Calculated properties

According to r2SCAN meta-GGA, a (001)-oriented surface of lutetium iron iridium boride (Lu₂FeIr₅B₂) (space group #127) has a surface energy per unit area of 2.6 J/m2.
At the r2SCAN meta-GGA level, a (103)-oriented surface of zirconium titanium nitride (ZrTi₂N₃) (space group #71) shows a surface energy per unit area of 1.5 J/m2.
According to r2SCAN+rVV10, a (110)-oriented surface of potassium mercury telluride (K₂HgTe) (space group #225) has a surface energy per unit area of 0.3 J/m2.
At the r2SCAN+rVV10 level, VBaO₃Cl(001) surface (space group #62) shows a surface energy per unit area of 0.5 J/m2.
At the r2SCAN+rVV10 level, MoAs₂S(001) surface (space group #2) shows a surface energy per unit area of 0.6 J/m2.
At the r2SCAN meta-GGA level, a (111)-oriented surface of Pt-Al compound Pt₃Al (space group #221) shows a surface energy per unit area of 1.8 J/m2.
At the r2SCAN meta-GGA level, a (103)-oriented surface of Ti-Ta-Mo compound TiTaMo₄ (space group #123) shows a surface energy per unit area of 2.8 J/m2.
At the r2SCAN+rVV10 level, ordered InSb₀.₂₅As₀.₇₅(210) surface (space group #31) shows a surface energy per unit area of 0.6 J/m2.
According to r2SCAN meta-GGA, Na₃BO₃(010) surface (space group #14) has a surface energy per unit area of 0.6 J/m2.
At the r2SCAN meta-GGA level, Ni₁₆Nb₆Ge₃As₄(022̄1) surface (space group #166) (spin-paired calculation) shows a surface energy per unit area of 1.8 J/m2.
At the r2SCAN meta-GGA level, a (100)-oriented surface of iron cobalt silicide (FeCoSi₂) (space group #4) shows a surface energy per unit area of 2.2 J/m2.
According to r2SCAN meta-GGA, a (100)-oriented surface of Ti-Fe-Co compound Ti₂FeCo₅ (space group #123) has a surface energy per unit area of 2.3 J/m2.
According to r2SCAN meta-GGA, a (001)-oriented surface of Ba-Mg-Sn compound Ba₃MgSn₃ (space group #59) has a surface energy per unit area of 0.3 J/m2.
At the r2SCAN meta-GGA level, Cd₂I₂BrCl(010) surface (space group #36) shows a surface energy per unit area of 0.0 J/m2.
According to r2SCAN meta-GGA, vacancy-ordered double perovskite PtCs₂I₆(110) surface has a surface energy per unit area of 0.1 J/m2.
According to r2SCAN meta-GGA, a (101)-oriented surface of gallium aluminum bismuth arsenide (Ga₈Al₇BiAs₁₆) (space group #121) has a surface energy per unit area of 0.6 J/m2.
At the DFT (PBEsol) level, the (110) surface of Ti3Os4Ge (space group Im-3m) shows a surface energy per unit area of 2.8 J/m2.
According to r2SCAN meta-GGA, the (31-1) surface of FeCo2Ge4 (space group C2/m) has a surface energy per unit area of 1.2 J/m2.
According to r2SCAN meta-GGA, the (10-11) surface of ZrPtGa (space group P-62m) has a surface energy per unit area of 1.7 J/m2.
According to r2SCAN meta-GGA, a (0001)-oriented surface of indium molybdenum oxide (InMo₃O₆) (space group #189) has a surface energy per unit area of 0.1 J/m2.
At the r2SCAN meta-GGA level, a (101̄2)-oriented surface of magnesium niobium oxide (Mg₄Nb₂O₉) (space group #165) shows a surface energy per unit area of 1.2 J/m2.
According to r2SCAN meta-GGA, a (112̄0)-oriented surface of lanthanum dysprosium aluminum oxide (LaDyAl₂O₆) (space group #155) has a surface energy per unit area of 1.5 J/m2.
At the r2SCAN meta-GGA level, ordered Cs₀.₂₅K₀.₇₅(112̄0) surface (space group #194) shows a surface energy per unit area of 0.1 J/m2.
At the r2SCAN+rVV10 level, RuPtP₈F₂₄(213̄1) surface (space group #160) shows a surface energy per unit area of 0.1 J/m2.